Calculated properties

formula; space group; case; method; volume [Å³/atom]
CsRbNbCl4Br2; I-4m2; +1.5% uniaxial strain along [001]; r2SCAN; 31
monoclinic AgCu4NiSn2; Pm, monoclinic; (010) in-plane biaxial strain of +1%; PBEsol; 15